ωB97M-V/SMD//B3LYP-D4 run on aqueous cleavage of the Si-O bond of Si(CH3)2-O in the ring Si(CH3)2O(SiH2O)2 (a cluster model of a low-k organosilicate) by HF, 3 further explicit waters, etchant at 1 mol/L, associative path (remark: this method missed its lab check; the change with temperature is unreliable) finished: Gibbs free energy barrier at 80 °C (largest rise from the reactants or any preceding minimum) = 101.3 kJ/mol, decadic logarithm of the Eyring–Polanyi rate per bond in s⁻¹ at 80 °C with etchant at 1 mol dm⁻³ = -2.1
ωB97M-V/SMD//B3LYP-D4 run on the aqueous cleavage of the Si-N bond of Si(OH)3-NH2 (a cluster model of silicon nitride) by water (helped by HF), 3 further explicit waters, etchant at 1 mol/L, associative path (remark: this method missed its lab check; the change with temperature is unreliable; another path, with a much lower barrier, may be taken instead; ωB97M-V's Si-N barriers are far below those from measured etch rates) finished: Gibbs free energy barrier at 80 °C (largest rise from the reactants or any preceding minimum) = 24.9 kJ/mol, decadic logarithm of the Eyring–Polanyi rate per bond in s⁻¹ at 80 °C with etchant at 1 mol dm⁻³ = 9.2
ωB97M-V/SMD//B3LYP-D4 run on rupture of the Ge–H bond in GeH(GeH₃)₂-H (a cluster representing germanium) on reaction with HF₂⁻ in aqueous medium, 6 further explicit waters, etchant at 1 mol/L, direct path with no adduct (remark: this method missed its lab check; the change with temperature is unreliable; ωB97M-V's barriers for Ge and SiGe are far above those from measured etch rates) finished: Gibbs free energy barrier at 80 °C (largest rise from the reactants or any preceding minimum) = 144.9 kJ/mol, decadic logarithm of the Eyring–Polanyi rate per bond in s⁻¹ at 80 °C with etchant at 1 mol dm⁻³ = -8.6
ωB97M-V/SMD//B3LYP-D4 run on Si(OSiH₃)(OH)₂–CH₃ + HF (aqueous Si–C cleavage, low-k organosilicate cluster model), 3 further explicit waters, etchant at 1 mol/L, associative path (remark: this method missed its lab check; the change with temperature is unreliable) finished: Gibbs free energy barrier at 80 °C (largest rise from the reactants or any preceding minimum) = 172.8 kJ/mol, decadic logarithm of the Eyring–Polanyi rate per bond in s⁻¹ at 80 °C with etchant at 1 mol dm⁻³ = -12.7
ωB97M-V/SMD//B3LYP-D4 run on breaking of the Ge-Si bond in a cluster model of SiGe, Ge(SiH₃)F₂-SiH₃, on reaction with F⁻ in the aqueous phase, 3 further explicit waters, etchant at 1 mol/L, associative path (remark: this method missed its lab check; the change with temperature is unreliable; B3LYP-D4 and ωB97M-V disagree, so the saddle may be misplaced; ωB97M-V's barriers for Ge and SiGe are far above those from measured etch rates) finished: Gibbs free energy barrier at 80 °C (largest rise from the reactants or any preceding minimum) = 142.2 kJ/mol, decadic logarithm of the Eyring–Polanyi rate per bond in s⁻¹ at 80 °C with etchant at 1 mol dm⁻³ = -8.2
ωB97M-V/SMD//B3LYP-D4 run on wet-etch step in which HF in water breaks the Si-N bond of the SiCN cluster model Si(OH)₃-NHCH₃, 3 further explicit waters, etchant at 1 mol/L, associative path (remark: this method missed its lab check; the change with temperature is unreliable; ωB97M-V's Si-N barriers are far below those from measured etch rates) finished: Gibbs free energy barrier at 80 °C (largest rise from the reactants or any preceding minimum) = 20.3 kJ/mol, decadic logarithm of the Eyring–Polanyi rate per bond in s⁻¹ at 80 °C with etchant at 1 mol dm⁻³ = 9.9
ωB97M-V/SMD//B3LYP-D4 run on aqueous cleavage of the Si-O bond of SiF-O at a corner of the cube Si8O12, whose other corners bear H (a cluster model of SiO2) by H3PO4, 3 further explicit waters, etchant at 1 mol/L, associative path (remark: this method missed its lab check; the change with temperature is unreliable) finished: Gibbs free energy barrier at 80 °C (largest rise from the reactants or any preceding minimum) = 90.3 kJ/mol, decadic logarithm of the Eyring–Polanyi rate per bond in s⁻¹ at 80 °C with etchant at 1 mol dm⁻³ = -0.5, Gibbs free energy barrier at 160 °C (largest rise from the reactants or any preceding minimum) = 108.6 kJ/mol, decadic logarithm of the Eyring–Polanyi rate per bond in s⁻¹ at 160 °C with etchant at 1 mol dm⁻³ = -0.1
ωB97M-V/SMD//B3LYP-D4 run on HF₂⁻-induced splitting of YCl₂(H₂O)-OY(OH)₂(H₂O) (Y₂O₃ model cluster) at its Y–O bond under aqueous conditions, 3 further explicit waters, etchant at 1 mol/L, a path on which the metal first binds the new group (remark: this method missed its lab check; the change with temperature is unreliable; the metal has fewer neighbors than in many solids, so may react far more easily than its film; the metal may hold too few waters; ωB97M-V's barriers on metals are below measured ones; forms with a further bridge, which can be much lower, were left out) finished: Gibbs free energy barrier at 80 °C (largest rise from the reactants or any preceding minimum) = 52.8 kJ/mol, decadic logarithm of the Eyring–Polanyi rate per bond in s⁻¹ at 80 °C with etchant at 1 mol dm⁻³ = 5.1
ωB97M-V/SMD//B3LYP-D4 run on the aqueous cleavage of the Si-Ge bond of SiH2(GeH3)-GeH3 (a cluster model of SiGe) by H2F3⁻, 3 further explicit waters, etchant at 1 mol/L, associative path (remark: this method missed its lab check; the change with temperature is unreliable; ωB97M-V's barriers for Ge and SiGe are far above those from measured etch rates) finished: Gibbs free energy barrier at 80 °C (largest rise from the reactants or any preceding minimum) = 99.2 kJ/mol, decadic logarithm of the Eyring–Polanyi rate per bond in s⁻¹ at 80 °C with etchant at 1 mol dm⁻³ = -1.8
ωB97M-V/SMD//B3LYP-D4 run on the aqueous cleavage of the Si-O bond of Si(CH3)(OH)2-OSiH3 (a cluster model of a low-k organosilicate) by water (helped by F⁻), 3 further explicit waters, etchant at 1 mol/L, associative path (remark: this method missed its lab check; the change with temperature is unreliable; a lower path may exist) finished: Gibbs free energy barrier at 80 °C (largest rise from the reactants or any preceding minimum) = 113.0 kJ/mol, decadic logarithm of the Eyring–Polanyi rate per bond in s⁻¹ at 80 °C with etchant at 1 mol dm⁻³ = -3.8
ωB97M-V/SMD//B3LYP-D4 run on the aqueous oxidation of the Si-Si bond of Si(SiH3)F2-SiH3 (a cluster model of silicon) by peracetic acid with HF, 3 further explicit waters, etchant at 1 mol/L, its parts already together, multistep oxidation (remark: this method missed its lab check; the change with temperature is unreliable) finished: Gibbs free energy barrier at 80 °C (largest rise from the reactants or any preceding minimum) = 68.5 kJ/mol, log10 of the Eyring rate constant per bond (s⁻¹) at 80 °C and 1 M preassociated etchant = 2.7
ωB97M-V/SMD//B3LYP-D4 run on the aqueous cleavage of the Si-H bond of SiH2(GeH3)-H (a cluster model of SiGe) by water, 3 further explicit waters, in pure water, direct path with no adduct (remark: this method missed its lab check; the change with temperature is unreliable) finished: Gibbs free energy barrier at 80 °C (largest rise from the reactants or any preceding minimum) = 139.7 kJ/mol, log10 k (Eyring, per bond, k in s⁻¹, 80 °C, pure water) = -7.8, Gibbs free energy barrier at 160 °C (largest rise from the reactants or any preceding minimum) = 153.2 kJ/mol, log10 k (Eyring, per bond, k in s⁻¹, 160 °C, pure water) = -5.5
ωB97M-V/SMD//B3LYP-D4 run on aqueous cleavage of the Ge-N bond of Ge(OH)3-NHGeH3 (a cluster model of germanium oxynitride) by HCl, 3 further explicit waters, etchant at 1 mol/L, its parts already together, associative path (remark: this method missed its lab check; the change with temperature is unreliable) finished: Gibbs free energy barrier at 80 °C (largest rise from the reactants or any preceding minimum) = 39.2 kJ/mol, log10 of the Eyring rate constant per bond (s⁻¹) at 80 °C and 1 M preassociated etchant = 7.1
ωB97M-V/SMD//B3LYP-D4 run on aqueous Si–N bond cleavage in Si(NH₂)₃-NHSi(OH)₃ (Si3N4 cluster model) by H2O with the assistance of H₃PO₄, 3 further explicit waters, etchant at 1 mol/L, associative path (remark: this method missed its lab check; the change with temperature is unreliable; probably overstates the barrier, as another protonated group would leave first; another path, with a much lower barrier, may be taken instead; ωB97M-V's Si-N barriers are far below those from measured etch rates) finished: effective activation Gibbs energy at 80 °C (maximum rise above the lowest preceding minimum, reactants and off-path minima included) = 85.9 kJ/mol, decadic logarithm of the Eyring–Polanyi rate per bond in s⁻¹ at 80 °C with etchant at 1 mol dm⁻³ = 0.2, effective activation Gibbs energy at 160 °C (maximum rise above the lowest preceding minimum, reactants and off-path minima included) = 85.3 kJ/mol, decadic logarithm of the Eyring–Polanyi rate per bond in s⁻¹ at 160 °C with etchant at 1 mol dm⁻³ = 2.7
ωB97M-V/SMD//B3LYP-D4 run on the aqueous cleavage of the Si-N bond of Si(NH2)F2-NHSiH3 (a cluster model of silicon nitride) by H3PO4, 3 further explicit waters, etchant at 1 mol/L, associative path (remark: this method missed its lab check; the change with temperature is unreliable; probably overstates the barrier, as another protonated group would leave first; ωB97M-V's Si-N barriers are far below those from measured etch rates) finished: Gibbs free energy barrier at 80 °C (largest rise from the reactants or any preceding minimum) = 47.1 kJ/mol, decadic logarithm of the Eyring–Polanyi rate per bond in s⁻¹ at 80 °C with etchant at 1 mol dm⁻³ = 5.9, Gibbs free energy barrier at 160 °C (largest rise from the reactants or any preceding minimum) = 63.5 kJ/mol, decadic logarithm of the Eyring–Polanyi rate per bond in s⁻¹ at 160 °C with etchant at 1 mol dm⁻³ = 5.3
ωB97M-V/SMD//B3LYP-D4 run on Si-Si bond cleavage in Si(SiH₃)(OH)F-SiH₃ (a cluster model of silicon) by F⁻ in aqueous solution, 3 further explicit waters, etchant at 1 mol/L, associative path (remark: this method missed its lab check; the change with temperature is unreliable) finished: Gibbs free energy barrier at 80 °C (largest rise from the reactants or any preceding minimum) = 53.9 kJ/mol, decadic logarithm of the Eyring–Polanyi rate per bond in s⁻¹ at 80 °C with etchant at 1 mol dm⁻³ = 4.9
ωB97M-V/SMD//B3LYP-D4 run on the aqueous cleavage of the Sn-O bond of Sn(OH)3-OSn(OH)2CH3 (a cluster model of a tin-oxo resist) by water, 3 further explicit waters, in pure water, hydrolysis (remark: this method missed its lab check; the change with temperature is unreliable; the metal has fewer neighbors than in many solids, so may react far more easily than its film; the metal may hold too few waters; ωB97M-V's barriers on metals are below measured ones; forms with a further bridge, which can be much lower, were left out) finished: Gibbs free energy barrier at 80 °C (largest rise from the reactants or any preceding minimum) = 41.6 kJ/mol, log10 k (Eyring, per bond, k in s⁻¹, 80 °C, pure water) = 6.7, Gibbs free energy barrier at 160 °C (largest rise from the reactants or any preceding minimum) = 43.0 kJ/mol, log10 k (Eyring, per bond, k in s⁻¹, 160 °C, pure water) = 7.8
ωB97M-V/SMD//B3LYP-D4 run on H₃PO₄-mediated Si–N bond hydrolysis in Si(NH₂)₃–NHCH₃ (SiCN cluster model) in water, 3 further explicit waters, etchant at 1 mol/L, associative path (remark: this method missed its lab check; the change with temperature is unreliable; probably overstates the barrier, as another protonated group would leave first; another path, with a much lower barrier, may be taken instead; ωB97M-V's Si-N barriers are far below those from measured etch rates) finished: Gibbs free energy barrier at 80 °C (largest rise from the reactants or any preceding minimum) = 43.4 kJ/mol, decadic logarithm of the Eyring–Polanyi rate per bond in s⁻¹ at 80 °C with etchant at 1 mol dm⁻³ = 6.4, Gibbs free energy barrier at 160 °C (largest rise from the reactants or any preceding minimum) = 42.9 kJ/mol, decadic logarithm of the Eyring–Polanyi rate per bond in s⁻¹ at 160 °C with etchant at 1 mol dm⁻³ = 7.8
ωB97M-V/SMD//B3LYP-D4 run on aqueous cleavage of the Si-O bond of SiF2-O in the ring SiF2O(SiH2O)4 (a cluster model of SiO2) by H3PO4, 3 further explicit waters, etchant at 1 mol/L, associative path (remark: this method missed its lab check; the change with temperature is unreliable) finished: Gibbs free energy barrier at 80 °C (largest rise from the reactants or any preceding minimum) = 61.8 kJ/mol, decadic logarithm of the Eyring–Polanyi rate per bond in s⁻¹ at 80 °C with etchant at 1 mol dm⁻³ = 3.7, Gibbs free energy barrier at 160 °C (largest rise from the reactants or any preceding minimum) = 79.5 kJ/mol, decadic logarithm of the Eyring–Polanyi rate per bond in s⁻¹ at 160 °C with etchant at 1 mol dm⁻³ = 3.4
ωB97M-V/SMD//B3LYP-D4 run on Ge–Si bond oxidation by peracetic acid in water (GeH₃–SiH₃ cluster model of SiGe), 3 further explicit waters, etchant at 1 mol/L, one-step oxidation (remark: this method missed its lab check; the change with temperature is unreliable; ωB97M-V's barriers for Ge and SiGe are far above those from measured etch rates) finished: Gibbs free energy barrier at 80 °C (largest rise from the reactants or any preceding minimum) = 122.9 kJ/mol, decadic logarithm of the Eyring–Polanyi rate per bond in s⁻¹ at 80 °C with etchant at 1 mol dm⁻³ = -5.3
ωB97M-V/SMD//B3LYP-D4 run on aqueous cleavage of the Si-O bond of Si(OSiH3)2(CH3)-OSiH3 (a cluster model of a low-k organosilicate) by H2O2 (keeping its O-O bond), 3 further explicit waters, etchant at 1 mol/L, associative path (remark: this method missed its lab check; the change with temperature is unreliable) finished: Gibbs free energy barrier at 80 °C (largest rise from the reactants or any preceding minimum) = 123.7 kJ/mol, decadic logarithm of the Eyring–Polanyi rate per bond in s⁻¹ at 80 °C with etchant at 1 mol dm⁻³ = -5.4
ωB97M-V/SMD//B3LYP-D4 run on water-induced Si–H scission in Si(OH)F₂-H under aqueous conditions, 3 further explicit waters, in pure water, associative path (remark: this method missed its lab check; the change with temperature is unreliable) finished: Gibbs free energy barrier at 80 °C (largest rise from the reactants or any preceding minimum) = 85.4 kJ/mol, log10 k (Eyring, per bond, k in s⁻¹, 80 °C, pure water) = 0.2, Gibbs free energy barrier at 160 °C (largest rise from the reactants or any preceding minimum) = 97.4 kJ/mol, log10 k (Eyring, per bond, k in s⁻¹, 160 °C, pure water) = 1.2
ωB97M-V/SMD//B3LYP-D4 run on reaction in which Br₂ oxidizes the Si-Si bond of the silicon model cluster Si(OH)₃-SiH₃ in water, 3 further explicit waters, etchant at 1 mol/L, one-step oxidation (remark: this method missed its lab check; the change with temperature is unreliable) finished: Gibbs free energy barrier at 80 °C (largest rise from the reactants or any preceding minimum) = 93.6 kJ/mol, decadic logarithm of the Eyring–Polanyi rate per bond in s⁻¹ at 80 °C with etchant at 1 mol dm⁻³ = -1.0
ωB97M-V/SMD//B3LYP-D4 run on the aqueous cleavage of the Si-Si bond of SiH(NH2)2-SiH3 (a cluster model of silicon-rich nitride) by OH⁻, 3 further explicit waters, etchant at 1 mol/L, associative path (remark: this method missed its lab check; the change with temperature is unreliable) finished: Gibbs free energy barrier at 80 °C (largest rise from the reactants or any preceding minimum) = 54.7 kJ/mol, decadic logarithm of the Eyring–Polanyi rate per bond in s⁻¹ at 80 °C with etchant at 1 mol dm⁻³ = 4.8
ωB97M-V/SMD//B3LYP-D4 run on the aqueous cleavage of the Ge-H bond of GeF3-H by HF2⁻, 3 further explicit waters, etchant at 1 mol/L, associative path (remark: this method missed its lab check; the change with temperature is unreliable; ωB97M-V's barriers for Ge and SiGe are far above those from measured etch rates) finished: Gibbs free energy barrier at 80 °C (largest rise from the reactants or any preceding minimum) = 57.2 kJ/mol, decadic logarithm of the Eyring–Polanyi rate per bond in s⁻¹ at 80 °C with etchant at 1 mol dm⁻³ = 4.4
ωB97M-V/SMD//B3LYP-D4 run on Si(CH₃)(OH)₂–OH + F⁻(aq) (Si–O cleavage, low-k OSG cluster model), 3 further explicit waters, etchant at 1 mol/L, associative path (remark: this method missed its lab check; the change with temperature is unreliable) finished: Gibbs free energy barrier at 80 °C (largest rise from the reactants or any preceding minimum) = 96.0 kJ/mol, decadic logarithm of the Eyring–Polanyi rate per bond in s⁻¹ at 80 °C with etchant at 1 mol dm⁻³ = -1.3
ωB97M-V/SMD//B3LYP-D4 run on aqueous-phase HF attack cleaving the Zr–N linkage of the Zr(OH)₃-NHZr(OH)₃ cluster representing an oxidized zirconium nitride surface, 3 further explicit waters, etchant at 1 mol/L, a path on which the metal first binds the new group (remark: this method missed its lab check; the change with temperature is unreliable; rough, as its top isn't a saddle; the metal has fewer neighbors than in many solids, so may react far more easily than its film; the metal may hold too few waters; ωB97M-V's barriers on metals are below measured ones; forms with a further bridge, which can be much lower, were left out) finished: Gibbs free energy barrier at 80 °C (largest rise from the reactants or any preceding minimum) = 50.1 kJ/mol, decadic logarithm of the Eyring–Polanyi rate per bond in s⁻¹ at 80 °C with etchant at 1 mol dm⁻³ = 5.5
ωB97M-V/SMD//B3LYP-D4 run on the aqueous cleavage of the Si-O bond of Si(OSiH3)F2-OSiH3 (a cluster model of SiO2) by HF with acetic acid, 3 further explicit waters, etchant at 1 mol/L, its parts already together, associative path (remark: this method missed its lab check; the change with temperature is unreliable) finished: Gibbs free energy barrier at 80 °C (largest rise from the reactants or any preceding minimum) = 48.2 kJ/mol, log10 of the Eyring rate constant per bond (s⁻¹) at 80 °C and 1 M preassociated etchant = 5.7
ωB97M-V/SMD//B3LYP-D4 run on Si-Si bond cleavage in SiH(SiH₃)₂-SiH₃ (a cluster model of silicon) by NH₂O⁻ in aqueous solution, 3 further explicit waters, etchant at 1 mol/L, associative path (remark: this method missed its lab check; the change with temperature is unreliable) finished: Gibbs free energy barrier at 80 °C (largest rise from the reactants or any preceding minimum) = 74.8 kJ/mol, decadic logarithm of the Eyring–Polanyi rate per bond in s⁻¹ at 80 °C with etchant at 1 mol dm⁻³ = 1.8
ωB97M-V/SMD//B3LYP-D4 run on splitting of VO(OH)₂-OVO(OH)₂ (V₂O₅ model cluster) at the V–O bond by H₂O₂ (its O–O bond remaining unbroken) under aqueous conditions, 3 further explicit waters, etchant at 1 mol/L, a path on which the metal first binds the new group (remark: this method missed its lab check; the change with temperature is unreliable; the metal has fewer neighbors than in many solids, so may react far more easily than its film; the metal may hold too few waters; ωB97M-V's barriers on metals are below measured ones; forms with a further bridge, which can be much lower, were left out) finished: Gibbs free energy barrier at 80 °C (largest rise from the reactants or any preceding minimum) = 60.2 kJ/mol, decadic logarithm of the Eyring–Polanyi rate per bond in s⁻¹ at 80 °C with etchant at 1 mol dm⁻³ = 4.0
ωB97M-V/SMD//B3LYP-D4 run on the aqueous cleavage of the Si-F bond of SiH2(SiH3)-F (a cluster model of silicon after a halogen's etch) by water, 3 further explicit waters, in pure water, associative path (remark: this method missed its lab check; the change with temperature is unreliable) finished: Gibbs free energy barrier at 80 °C (largest rise from the reactants or any preceding minimum) = 75.4 kJ/mol, log10 k (Eyring, per bond, k in s⁻¹, 80 °C, pure water) = 1.7, Gibbs free energy barrier at 160 °C (largest rise from the reactants or any preceding minimum) = 88.5 kJ/mol, log10 k (Eyring, per bond, k in s⁻¹, 160 °C, pure water) = 2.3
ωB97M-V/SMD//B3LYP-D4 run on Si-N cleavage reaction in silicon nitride wet etching by aqueous H₂F₃⁻ (model cluster Si(NHSiH₃)₂F-NHSiH₃), 3 further explicit waters, etchant at 1 mol/L, associative path (remark: this method missed its lab check; the change with temperature is unreliable; ωB97M-V's Si-N barriers are far below those from measured etch rates) finished: Gibbs free energy barrier at 80 °C (largest rise from the reactants or any preceding minimum) = 55.0 kJ/mol, decadic logarithm of the Eyring–Polanyi rate per bond in s⁻¹ at 80 °C with etchant at 1 mol dm⁻³ = 4.7